Q: What does r²SCAN give for an O atom (of a hydroxyl; neighbours In at 2.16 Å (which has 6 O), In at 2.22 Å (5 O); H at 0.978 Å; 0.98 Å from the defect) at interstitial H (charge -1; as a hydroxyl; nearest metals Zn at 2.5 Å, In at 2.6 Å, In at 2.8 Å, Zn at 2.8 Å and In at 3.5 Å) in a-InZnO (In:Zn = 1:1) (remark: not checked against measurements; a learned potential made the glass; it may ionize in a larger cell; metals trap two of the electrons, and in HSE06 such forms are almost never as stable as charge +1; includes a lasting rearrangement of the glass; without the cell's charged background, about 0.2 eV higher per unit of positive charge; with the core hole its sign may differ)?
A: The initial-state ΔBE(O 1s) vs. the O mean in the defect-free film is 0.45 eV and the O 1s BE shift (initial state only, same atom, defective minus pristine) is 0.38 eV.

Task: estimate the transition-state theory with Eckart tunneling on PBE0-D3(BJ)//ωB97X-D3(BJ) result for the gas-phase ligand exchange InCl3 + Si(CH3)3(N(CH3)2) → In(N(CH3)2)Cl2 + SiCl(CH3)3 (remark: not checked against measurements; the pair may be trapped as a complex).
Answer: log10 k_HPL at 100 °C (k in cm³/molecule/s) -20.8, log10 k_HPL at 200 °C (k in cm³/molecule/s) -19.9, log10 k_HPL at 300 °C (k in cm³/molecule/s) -19.3 and log10 k_HPL at 400 °C (k in cm³/molecule/s) -18.8

Q: What does r2SCAN+rVV10 give for rock salt Al0.75Sc0.25N with Mg on 2.08% of the cation sites and Zr on 2.08% of the cation sites (stress-free, one quasi-random Al34Sc12ZrMgN48 cell)?
A: The effective coordination number of Zr is 5.9, the average bond length of Zr is 2.142 angstrom, the effective coordination number of N is 5.8 and the average bond length of N is 2.085 angstrom.

Task: estimate the harmonic transition-state theory on rev-vdW-DF2 result for the surface reaction cyclo[C(CH3)(SiCl2)CHCHCHCH]* → cyclo[C(CH3)(SiCl)CHCHCHCH]* + Cl* over the Si-terminated (210) facet of HfSi (axes b < c < a) (remark: this method missed its lab check on barriers).
Answer: log10 of the forward rate coefficient in s⁻¹ at 200 °C 13.0, log10 of the forward rate coefficient in s⁻¹ at 300 °C 13.1, log10 of the forward rate coefficient in s⁻¹ at 400 °C 13.1 and common logarithm of the rate constant of the back reaction in s⁻¹ per site, at 300 °C and unit coverages 7.6

Task: estimate the GGA-PBEsol result for interstitial F at the Si-terminated NiSi2(111) ∥ Ta-terminated WC-prototype TaN(0001) coincidence interface (one impurity atom per 0.88 nm², near-coincidence match of 7:12 surface cells, in-plane rotation 10.9°, misfit accommodated by straining TaN -1% and -1%) (remark: not checked against measurements; an idealized interface, with no sites tried inside the TaN).
Answer: minimum segregation energy over all sites, referenced to an interstitial site in bulk NiSi2 (negative = attractive) -1.49 eV

Task: estimate the r2SCAN-D4/SMD//B3LYP-D4 result for B–N bond breaking in the BN model cluster B(NH2)(OH)–NHB(NH2)2 by HF in water (with 3 extra explicit water molecules and 1 M etchant, via an associative route) (remark: this method missed its lab check).
Answer: ΔG(separated reactants → product complex) at 25 °C -59.4 kJ mol⁻¹

Task: estimate the B2GP-PLYP-D3(BJ)//ωB97X-D3(BJ) result for the gas-phase dissociation Zr(OMe)4(PH3) → Zr(OMe)4 + PH3 (remark: not checked against measurements).
Answer: bond dissociation energy (BDE) at 0 K 0.16 eV

Q: What does r2SCAN+rVV10 give for polar orthorhombic Hf0.5Zr0.5O2 (space group 29) with cation-site La at 12.5% and compensating O vacancies on 3.12% of the O sublattice (ε = 0% (biaxial), (111) film, Hf14Zr14La4O62 SQS supercell, uniform P reversal, oxygen moving across the cation planes via a Pbcm structure) (remark: includes an atom's hop to another site)?
A: The cell volume per cation at the saddle point is 34.61 Å³ and the calculated band-gap energy (at the transition state) is 3.44 eV.

Q: What does r2SCAN+rVV10 give for a single Al adatom at an A step (with a square microfacet) of Mg(0001) (remark: this method missed its lab check on barriers; the adatom is metastable, as it's lower once it enters or rearranges the surface)?
A: The terrace hopping barrier, upper terrace is 0.066 eV, the step-edge diffusion barrier (hopping along the step's foot) is 0.533 eV, the energy barrier for an adatom at the upper step edge to hop down to the lower terrace is 0.419 eV, the Ehrlich–Schwoebel barrier for hopping (step-descent saddle energy minus terrace saddle energy) is 0.353 eV, the step-edge exchange barrier for downward transport, referenced to the adatom at the upper edge is 0.108 eV and the step-edge (Ehrlich–Schwoebel) barrier for interlayer exchange, descent saddle minus terrace saddle is 0.042 eV.

Q: What does r²SCAN give for a Ga atom (neighbours O at 1.81, 1.83, 1.89 and 1.91 Å; nearest metal Ga at 2.63 Å; 2.86 Å from the defect) at an O vacancy (charge +2; the missing O was bonded to 2 In, 1 Ga and 1 Zn; nearest metals Zn at 2.3 Å, In at 2.5 Å, In at 2.7 Å, Ga at 2.9 Å and In at 3.1 Å) in amorphous In-Ga-Zn-O (In:Ga:Zn = 3:1:1) (remark: not checked against measurements; a learned potential made the glass; without the cell's charged background, about 0.2 eV higher per unit of positive charge; with the core hole its sign may differ)?
A: The initial-state ΔBE(Ga 1s) vs. the Ga mean in the defect-free film is 0.23 eV and the Ga 1s BE shift (initial state only, same atom, defective minus pristine) is 0.49 eV.

Q: What does HSE06 ΔSCF on r2SCAN+rVV10 geometries give for a Cl atom (bonded to Zr of the surface; accepting an H bond from O) of intact adsorbed Si(nPr)Cl3 on monoclinic ZrO2(-111) hydroxylated to 4.5 bridged OH groups/nm² (areal coverage of 0.75 per square nanometer) (remark: not checked against measurements; partly dissociated, with a bond stretched by over 18%; at best metastable, as a reacted form is lower; a bond of the surface opens)?
A: The ΔBE(Cl 2p3/2) relative to Cl bonded to Si in gas-phase Si(nPr)Cl3 is -2.97 eV.

Task: estimate the r2SCAN+rVV10 result for Nb_2 cluster on α-cristobalite SiO2(101) functionalized with F at 4.9 per nm² (no chemical reaction with the support) (remark: this method missed its lab check; rests on an intact structure that is metastable against reacting with the surface; the flat form isn't level).
Answer: energy difference between heaped or upright and flat-lying structures (former minus latter) 0.92 eV